Computed values

## O_i in bcc Mo at the asymmetric Σ75 GB (3 4̄ 0)/(2 1̄1 10), 52.2°, site ranked 27 of 142 by stability with a machine-learned interatomic potential (1 = most stable), 0.67 solute atoms/nm²
RPBE results
remark: not checked against measurements; the solute changed the boundary's structure
E_seg relative to the most stable site in bulk Mo (negative if bound): -2.38 eV

## the gas-phase reaction TiCp(NMe2)3 + HF → TiF(NMe2)3 + CpH
r2SCAN-D4//PBE0-D3(BJ) results
remark: not checked against measurements; the barrier from the reactants' complex may be much higher
Δ‡H (one step, 298 K, from separated reactants): 18.2 kJ/mol

## initially bare InP(110), after adsorbing 12.2 H per nm², reaction 1/2 H2(g) → H(surface), 1.47 nm² cell
HSE06//r2SCAN+rVV10 results
remark: r2SCAN+rVV10 missed its lab check on metals; a rebuilt layer, which a real surface needn't reach
mean energy of reaction for building up this coverage from zero: -0.04 eV
mean reaction energy between 10.9 nm⁻² and this coverage: 0.26 eV

## aniline adsorbed on Si(100)-(2×1), with one OH and one H on each dimer, and every OH on the same side of the row, coverage 0.85 per nm², intact
r2SCAN+rVV10 results
surface deformation energy: 0.09 eV
E_def(adsorbate): 0.01 eV
ΔE_int of the deformed adsorbate and slab: -0.87 eV
nonlocal vdW term of the adsorption energy: -0.25 eV

## an O vacancy in amorphous InGaZnO4 of low density (4.75 g/cm³)
HSE06 results
remark: a learned potential made the glass; not checked against measurements; the RPA puts such levels lower in energy
standard deviation among samples of the (+2/0) adiabatic transition level, each charge's most stable site: 0.05 eV

## sinoite (disilicon dinitride oxide), P substitutional on N
r2SCAN with HSE06 band edges results
remark: the host's gap may be too narrow; the carriers probably lie mostly on the host's atoms
donor level (0/+) above Ev: 0.93 eV
donor level (0/+) below Ec: 5.69 eV
transition level (2-/0) above Ev: 5.80 eV
transition level (2-/0) below Ec: 0.82 eV

## reaction Ru(chd)* → Ru* + chd* on Ru(0001), chd: 1,3-cyclohexadiene
harmonic transition-state theory on optB88-vdW//rev-vdW-DF2 results
remark: the same calculation in rev-vdW-DF2 missed its lab check on barriers
log10 of the forward rate constant in s⁻¹ at 200 °C: 6.5
log10 of the forward rate constant in s⁻¹ at 300 °C: 7.5
log10 of the forward rate constant in s⁻¹ at 400 °C: 8.1
log10(k_rev/s⁻¹) at 300 °C, per site at unit coverages: 7.6

## Hf2Si [I4/mcm], 0.2 at.% excess Si
PBEsol + dilute-defect thermodynamics results
remark: the same calculation in r2SCAN missed its lab check on diffusion in compounds
effective diffusion activation energy, Hf vacancy mechanism, c direction, 300 °C, including vacancy formation and migration: 4.97 eV
effective diffusion activation energy, Si vacancy mechanism, c direction, 300 °C, including vacancy formation and migration: 5.94 eV
effective activation energy for diffusion along c via the Hf antisite-vacancy pair at 300 °C (formation + migration): 11.99 eV
effective activation energy for diffusion along c via the Si antisite-vacancy pair at 300 °C (formation + migration): 4.29 eV
Q_eff for c-axis diffusion via divacancies at 300 °C, E_f + Em: 7.73 eV
apparent activation energy for diffusion parallel to c by the Si interstitial mechanism at 300 °C, formation and migration energies combined: 3.21 eV